{"formula": "zirconium titanium gallium carbide (ZrTi₅Ga₂C₂)", "sg": "Amm2", "xc": "HISS", "computed band-gap energy [eV]": 0.00}
{"formula": "sodium lithium zinc telluride (NaLiZnTe₂)", "sg": "P3m1", "xc": "GGA-PBEsol", "computed band-gap energy [eV]": 0.87}
{"formula": "SnInS₂Br", "sg": "P2₁/m", "xc": "HSE", "computed band-gap energy [eV]": 1.98}
{"formula": "(101) Rb₂TeAt₆ surface", "sg": "I4/m", "case": "13.5 Å thick", "xc": "r²SCAN", "computed band-gap energy [eV]": 1.40}
{"formula": "strontium lanthanum oxide (SrLaO₄)", "sg": "Cm", "case": "(010) facet, 8.1 Å thick", "xc": "HISS", "remark": "doubtful", "computed band-gap energy [eV]": 0.25}
{"formula": "intermetallic MoCu₄Ni₃", "sg": "Pmm2", "xc": "vdW-DF2", "computed band-gap energy [eV]": 0.00}
{"formula": "Hf2CN", "sg": "P4/nmm", "case": "(110) surface, 6.8 Å film", "xc": "HSE", "computed band-gap energy [eV]": 0.00}
{"formula": "Ta2CN", "sg": "P3m1", "case": "(11-20) surface, 9.7 Å film", "xc": "r²SCAN", "computed band-gap energy [eV]": 0.00}
{"formula": "Sr₆SeTe₅", "sg": "C2/m", "xc": "HSE", "computed band-gap energy [eV]": 2.52}
{"formula": "magnesium niobium oxide (Mg₂Nb₂O₇)", "sg": "C2/m", "xc": "HSEsol", "computed band-gap energy [eV]": 5.08}
{"formula": "In₂SeS", "sg": "P6₃mc", "case": "nanosheet, 1 ML", "xc": "HISS", "computed band-gap energy [eV]": 2.91}
{"formula": "(110) intermetallic PdAuSn surface", "sg": "I4mm", "case": "12.5 Å thick", "xc": "HSE", "computed band-gap energy [eV]": 0.00}